Computed values

B1 Mn1 Na3 O7 P1 in No. 11 / r2SCAN+U shifted to the HSE06 gap / onset of direct absorption at 1 per μm: 3.67 eV / theoretical onset above band gap: 0.03 eV / onset of direct absorption at 10 per μm: 4.50 eV / direct absorption at 589 nm: 0.00 per μm / efficiency of an ideal solar cell 0.5 μm thick by direct absorption: 0.4 %
Ba1 O6 U1 Zr1 in No. 163 / r2SCAN shifted to the HSE06 gap / onset of direct absorption at 1 per μm: 4.28 eV / theoretical onset above band gap: 0.18 eV / onset of direct absorption at 10 per μm: 4.92 eV / direct absorption at 589 nm: 0.00 per μm / efficiency of an ideal solar cell 0.5 μm thick by direct absorption: 0.0 %
TlScCr2O8 in P-3m1 / r2SCAN shifted to the HSE06 gap / onset of direct absorption at 1 per μm: 3.91 eV / theoretical onset above band gap: 0.20 eV / onset of direct absorption at 10 per μm: 4.00 eV / direct absorption at 589 nm: 0.00 per μm / efficiency of an ideal solar cell 0.5 μm thick by direct absorption: 0.1 %
C4H4O6Pb in No. 19 / r2SCAN+rVV10 shifted to the HSE06 gap / onset of direct absorption at 1 per μm: 5.62 eV / theoretical onset above band gap: 0.32 eV / onset of direct absorption at 10 per μm: 5.95 eV / direct absorption at 589 nm: 0.00 per μm / efficiency of an ideal solar cell 0.5 μm thick by direct absorption: 0.0 %
olivine Er2ZnS4 / r2SCAN shifted to the HSE06 gap (remark: 4f levels left out) / onset of direct absorption at 1 per μm: 3.81 eV / theoretical onset above band gap: 0.46 eV / onset of direct absorption at 10 per μm: 4.25 eV / direct absorption at 589 nm: 0.00 per μm / efficiency of an ideal solar cell 0.5 μm thick by direct absorption: 0.6 %
Bi1 Cd2 F8 K1 in No. 47 / r2SCAN shifted to the HSE06 gap+SOC / onset of direct absorption at 1 per μm: 5.57 eV / theoretical onset above band gap: 0.30 eV / onset of direct absorption at 10 per μm: 5.74 eV / direct absorption at 589 nm: 0.00 per μm / efficiency of an ideal solar cell 0.5 μm thick by direct absorption: 0.0 %
RbTlWS4 in P21/m / r2SCAN+rVV10 shifted to the HSE06 gap / onset of direct absorption at 1 per μm: 3.04 eV / theoretical onset above band gap: 0.24 eV / onset of direct absorption at 10 per μm: 3.16 eV / direct absorption at 589 nm: 0.00 per μm / efficiency of an ideal solar cell 0.5 μm thick by direct absorption: 3.9 %
C12H8CoN10 in No. 12 / r2SCAN+rVV10 shifted to the HSE06 gap / onset of direct absorption at 1 per μm: 3.72 eV / theoretical onset above band gap: 0.67 eV / onset of direct absorption at 10 per μm: 3.83 eV / direct absorption at 589 nm: 0.00 per μm / efficiency of an ideal solar cell 0.5 μm thick by direct absorption: 1.1 %
orthorhombic tungsten(VI) oxide in No. 60 / r2SCAN shifted to the HSE06 gap / onset of direct absorption at 1 per μm: 3.58 eV / theoretical onset above band gap: 0.68 eV / onset of direct absorption at 10 per μm: 3.84 eV / direct absorption at 589 nm: 0.00 per μm / efficiency of an ideal solar cell 0.5 μm thick by direct absorption: 1.9 %
Cs1 Nb2 Nd1 O7 in No. 123 / r2SCAN shifted to the HSE06 gap (remark: 4f levels left out) / onset of direct absorption at 1 per μm: 4.31 eV / theoretical onset above band gap: 1.39 eV / onset of direct absorption at 10 per μm: 5.06 eV / direct absorption at 589 nm: 0.00 per μm / efficiency of an ideal solar cell 0.5 μm thick by direct absorption: 0.1 %
Ca1 F6 Rb2 Sr1 in No. 14 / r2SCAN shifted to the HSE06 gap / onset of direct absorption at 1 per μm: 8.63 eV / theoretical onset above band gap: 0.08 eV / onset of direct absorption at 10 per μm: 9.42 eV / direct absorption at 589 nm: 0.00 per μm / efficiency of an ideal solar cell 0.5 μm thick by direct absorption: 0.0 %
Br6 Hg1 Ni2 in No. 162 / r2SCAN+U+rVV10 shifted to the HSE06 gap / onset of direct absorption at 1 per μm: 3.41 eV / theoretical onset above band gap: 0.05 eV / onset of direct absorption at 10 per μm: 3.95 eV / direct absorption at 589 nm: 0.00 per μm / efficiency of an ideal solar cell 0.5 μm thick by direct absorption: 1.6 %
B1 Rb3 S3 in No. 14 / r2SCAN+rVV10 shifted to the HSE06 gap / onset of direct absorption at 1 per μm: 3.76 eV / theoretical onset above band gap: 0.06 eV / onset of direct absorption at 10 per μm: 4.62 eV / direct absorption at 589 nm: 0.00 per μm / efficiency of an ideal solar cell 0.5 μm thick by direct absorption: 0.3 %
Be3 O4 Zn1 in No. 121 / r2SCAN shifted to the HSE06 gap / onset of direct absorption at 1 per μm: 6.39 eV / theoretical onset above band gap: 0.02 eV / onset of direct absorption at 10 per μm: 7.04 eV / direct absorption at 589 nm: 0.00 per μm / efficiency of an ideal solar cell 0.5 μm thick by direct absorption: 0.0 %
B2 O5 Sn2 in No. 1 / r2SCAN shifted to the HSE06 gap / onset of direct absorption at 1 per μm: 3.43 eV / theoretical onset above band gap: 0.24 eV / onset of direct absorption at 10 per μm: 4.05 eV / direct absorption at 589 nm: 0.00 per μm / efficiency of an ideal solar cell 0.5 μm thick by direct absorption: 1.7 %
Na5CeS4 in Immm / r2SCAN+rVV10 shifted to the HSE06 gap / onset of direct absorption at 1 per μm: 4.06 eV / theoretical onset above band gap: 0.74 eV / onset of direct absorption at 10 per μm: 5.67 eV / direct absorption at 589 nm: 0.00 per μm / efficiency of an ideal solar cell 0.5 μm thick by direct absorption: 0.4 %